Q: What does r2SCAN+rVV10 give for one H2O molecule in amorphous-phase SiO2 (site of lowest insertion energy in one supercell, nearest atom of the unperturbed glass 1.93 Å from its center, tightest contact H–O 1.65 Å) (remark: not checked against measurements; a learned potential made the glass)?
A: The dissolution energy (referenced to the free gas, negative if favorable) is -0.53 eV and the solution-energy zero-point correction ΔE_ZPE is 0.15 eV.

Q: What does HSE06 give for a Ga_Zn-O_i pair in InGaZnO4 [P2/m, No. 10] (Ga and Zn ordered in rows, charge 0, spin 1/2, about C1 symmetry, nucleus: O with 2 Ga at 1.81 to 1.91 Å and 1 Zn at 2.13 Å, 2.09 Å from the atom with the most spin) (remark: this charge is never the stable one)?
A: The ¹⁷O A_iso is -88.4 MHz, the ¹⁷O anisotropic hfi parameter (A∥ − a)/2 is -64.8 MHz, the electric quadrupole interaction constant eQV_zz/h of O-17 is -4.94 MHz, the EFG asymmetry parameter η is 0.72, the ∫(ρ↑ − ρ↓) dV over the atom's Voronoi cell is 0.388 electrons and the local s-channel spin population (PAW-sphere projection) is 0.013 electrons.

Task: estimate the BEEF-vdW on rev-vdW-DF2 geometries result for an ordered monolayer of the phosphonic acid C6H7O3P (R-PO(OH)2 → RPO3H* + H*, R = phenyl, H* on a surface anion) on pristine (0001) face of the α polymorph of Al2O3 (areal density 5.11 nm⁻², 2-molecule supercell) (remark: this kind of calculation missed its lab check; such changes were mostly too negative; protons moved, so the layer isn't quite the equation's product; includes a rearrangement of the surface).
Answer: WF shift vs. uncoated substrate (flat-band vacuum-level step) -0.46 eV

Task: estimate the r2SCAN+rVV10//rev-vdW-DF2 result for CCHCH2CO adsorbed on Ru(0001) (remark: the same calculation in rev-vdW-DF2 missed its lab check).
Answer: reaction energy to form it from the gases CH4, H2O and H2 3.86 eV

Task: estimate the rev-vdW-DF2//r2SCAN+rVV10 result for Si(111) with top-site Cl termination (one Cl per top Si atom) and 2.6 F per nm² substituted for Cl (1.15 nm² surface cell) (remark: r2SCAN+rVV10 missed its lab check on level shifts).
Answer: vacuum level shift relative to the unmodified surface, referenced to the electrostatic potential deep in the slab 0.21 eV

Task: estimate the rev-vdW-DF2 result for BHF2* → BF2* + H* on Mo(111) (remark: not checked against measurements).
Answer: ΔE_rxn (species adsorbed separately) -0.09 eV

Task: estimate the harmonic transition-state theory on r2SCAN+rVV10//rev-vdW-DF2 result for the reaction AlF2I* → AlFI* + F* on Al/Co-terminated CoAl(110) (remark: the same calculation in rev-vdW-DF2 missed its lab check on barriers; a bond is so stretched that an adsorbate may be little more than its pieces; the slab's lower magnetic state isn't used).
Answer: log₁₀(k_−1/s⁻¹), reverse step, per site with θ = 1 for each reacting adsorbate, T = 300 °C 2.3

Task: estimate the r2SCAN+rVV10 result for Hf single atom on pristine 1H-phase WS2 monolayer, free-standing (adsorbed state, 81-atom supercell of the sheet).
Answer: HOMO energy relative to the vacuum level on the atom's side -4.10 eV and E_LUMO vs. vacuum level on the side with the atom -3.78 eV

Task: estimate the RPA@PBEsol//r2SCAN+rVV10 result for acetic acid adsorbed on hydroxylated monoclinic ZrO2(-111), with 4.5 bridging OH per nm² (undissociated, 0.75 molecules/nm²) (remark: not checked against measurements; at best metastable, as a reacted form is lower in r2SCAN+rVV10; a bond of the surface opens).
Answer: E_ads (negative for stable adsorption) -1.29 eV

Task: estimate the ωB97M(2)//PBE0-D3(BJ) result for the gas-phase reaction Hdmap → CH3C(CH2)OH + HN(CH3)2 (Hdmap: 1-dimethylamino-2-propanol) (remark: not checked against measurements).
Answer: ΔrH(298 K) 67.0 kJ mol⁻¹

Q: What does r2SCAN give for an O atom (bonded to 3 In and 1 Zn; 3.58 Å from the defect) at an O vacancy holding one H (charge -1; as H on metal; the missing O was bonded to 2 In and 2 Zn; nearest metals Ga at 1.6 Å, In at 1.6 Å, Zn at 2.1 Å, Ga at 3.2 Å and Zn at 3.4 Å) in amorphous In-Ga-Zn-O (In:Ga:Zn = 3:1:1) (remark: such values missed their lab check; a learned potential made the glass; it may ionize in a larger cell; metals trap two of the electrons, and in HSE06 such forms are almost never as stable as charge +1)?
A: The ¹⁷O quadrupolar coupling constant C_Q is 2.10 MHz and the EFG asymmetry parameter η is 0.10.

Task: estimate the transition-state theory on ωB97M-V//r2SCAN+rVV10 result for a full inhibitor layer of benzaldehyde (bound by benzaldehyde → benzaldehyde*) on a-HfO2 (6.7 OH/nm²) (A = 1.19 nm², θ = 0.8 molecules nm⁻²) (remark: r2SCAN+rVV10 missed its lab check on layers' densities and losses; one more molecule would fit; one patch of a glass that a learned potential made; this layer may not form).
Answer: base-10 logarithm of the rate constant for desorption of the intact molecule in s⁻¹ at 150 °C 2.2, base-10 logarithm of the rate constant for desorption of the intact molecule in s⁻¹ at 250 °C 5.2, base-10 logarithm of the rate constant for desorption of the intact molecule in s⁻¹ at 350 °C 7.3 and base-10 logarithm of the rate constant for desorption of the intact molecule in s⁻¹ at 450 °C 8.7

Q: What does HSE06-D3(BJ) on r2SCAN+rVV10 geometries give for one HCl molecule on free-standing monolayer h-BN with a four-atom hole (one N and its three neighbours) whose 6 rim atoms are replaced by O (remark: r2SCAN+rVV10 missed its lab check on the few such cases measured; partly strain, at r2SCAN+rVV10's lattice constant)?
A: The permeation transition-state energy relative to the gas phase is 1.69 eV and the penetration barrier relative to the physisorption minimum is 2.05 eV.

Q: What does RPBE//rev-vdW-DF2 give for the reaction CH3CH(C)NCHC* → CH3C(C)NCHC* + H* on Ni(111) (remark: not checked against measurements)?
A: The ΔE_rxn (species adsorbed separately) is -0.44 eV.

Task: estimate the r2SCAN+rVV10 result for pivalic acid adsorbed on Cu (111), bare (0.88 nm² supercell).
Answer: shortest O–Cu distance between the molecule and the surface (O in the molecule, Cu in the surface) 2.08 Å and net QTAIM (Bader) charge of the adsorbed species -0.04 e

Q: What does DD-PBE0 on HSE06 geometries give for a v_Si center in 4H-SiC [P63mc, No. 186] (4H phase, -2 charge state, spin-1 state, on the Si k site, near-Cs symmetry) (remark: not fully relaxed)?
A: The total spin-up minus spin-down population of the C atoms is 1.90 electrons and the total spin-up minus spin-down population of the Si atoms is 0.10 electrons.

Task: estimate the PBEsol ΔSCF on r2SCAN geometries result for a Ga_Zn-Sn_Zn pair in wurtzite ZnO [P63mc, No. 186] (charge +1, atom: O with 1 Ga at 1.84 Å and 2 Zn at 2.00 Å, 1.8 Å from the defect) (remark: such values missed their lab check).
Answer: ΔEB(O 1s) relative to the perfect crystal 0.27 eV

Q: What does PBEsol give for anatase TiO2 with 1 Ti replaced by Hf in a supercell of 8 formula units (film orientation: (101), biaxial strain: +2%, SG: P1) (remark: not checked against measurements)?
A: The lowest zone-centre optical mode frequency (24-atom cell, LO–TO splitting neglected) is 50 cm⁻¹ and the highest Γ-point optical phonon frequency (24-atom cell, without LO-TO splitting) is 824 cm⁻¹.

Task: estimate the harmonic transition-state theory on optB88-vdW//rev-vdW-DF2 result for the reaction NbI5* + SiCl3* → NbI4* + SiCl3I* on the Si-terminated NbSi2(10-12) surface (remark: the same calculation in rev-vdW-DF2 missed its lab check on barriers; further bonds break past the saddle).
Answer: 200 °C forward rate constant per site at unit coverages, log10(k/s⁻¹) 6.5, 300 °C forward rate constant per site at unit coverages, log10(k/s⁻¹) 7.6 and 400 °C forward rate constant per site at unit coverages, log10(k/s⁻¹) 8.3

Task: estimate the r2SCAN with spin–orbit coupling result for LiLaGe2 [Pnma, No. 62] (DFT-r2SCAN optimised structure, b0 < a0 < c0).
Answer: ballistic conductance per unit area across the (001) plane 0.118 ×10¹⁵ S/m², ballistic conductance per unit area across the (100) plane 0.134 ×10¹⁵ S/m², ballistic conductance per unit area across the (010) plane 0.208 ×10¹⁵ S/m², ballistic conductance per unit area across the (110) plane 0.198 ×10¹⁵ S/m², ballistic conductance per unit area across the (101) plane 0.129 ×10¹⁵ S/m² and ballistic conductance per unit area across the (011) plane 0.200 ×10¹⁵ S/m²

Q: What does RPBE on rescaled r2SCAN geometries give for an O_i center in Ru2Al3 [I4/mmm, No. 139] (P_H2O = P_H2 = 1 bar, solid solution only, compounds not considered) (remark: not checked against measurements)?
A: The common logarithm of the equilibrium O-to-host atom ratio in solid solution at 100 °C is -21.4, the common logarithm of the equilibrium O-to-host atom ratio in solid solution at 400 °C is -12.8 and the common logarithm of the equilibrium O-to-host atom ratio in solid solution at 800 °C is -8.6.

Task: estimate the PBEsol + harmonic transition-state theory on rescaled r2SCAN geometries and vibrations result for diffusion of interstitial nitrogen in Pd2Si [P-62m, No. 189] (along the fastest direction [001], p(N2) = 1 bar, assuming a dilute solution and no compound formation) (remark: not checked against measurements; one saddle of the network is mostly a move of host atoms, with an assumed prefactor).
Answer: log₁₀ of the permeability Φ (atoms m⁻¹ s⁻¹) at 100 °C -23.9, log₁₀ of the permeability Φ (atoms m⁻¹ s⁻¹) at 400 °C -5.4 and log₁₀ of the permeability Φ (atoms m⁻¹ s⁻¹) at 800 °C 3.2

Task: estimate the B2GP-PLYP-D3(BJ)//ωB97X-D3(BJ) result for the process POF3(g) + e⁻ → POF2(g) + F⁺(g) + 2e⁻ (remark: not checked against measurements).
Answer: thermodynamic energy threshold E_thr at 0 K 23.34 eV

Q: What does rev-vdW-DF2 give for CH3NH2 on Si-terminated HfSi(210) (b < c < a setting)?
A: The ΔZPVE on adsorption is 0.08 eV, the q_Bader(ads) is 0.02 e, the work function shift on adsorption at 1 adsorbate per 1.07 nm² is -0.82 eV and the largest harmonic frequency of the adsorbed species is 3409 cm⁻¹.